DFT results

Task: estimate the transition-state theory on optB88-vdW//r2SCAN+rVV10 result for the reaction O-H* + WCl5 → O-WCl4* + HCl at a full inhibitor layer of acetic acid (bound by AcOH + OH* → C2H3O2* + H2O; 3.4 per nm²), less one molecule per cell, on amorphous SiO2 with 4.1 OH/nm² (10 Pa gas pressure, 1.45 nm² cell) (remark: not checked against measurements; an unconfirmed saddle; one patch of a glass that a learned potential made; the slab has a lower form; with estimated vibrations).
Answer: Ea(from adsorbed state, 400 °C) in the Arrhenius rate law 1.23 eV, decadic logarithm of the rate coefficient in s⁻¹ for reaction out of the adsorbed state at 400 °C 4.0 and log10 of the reaction probability per impingement at T = 400 °C -4.3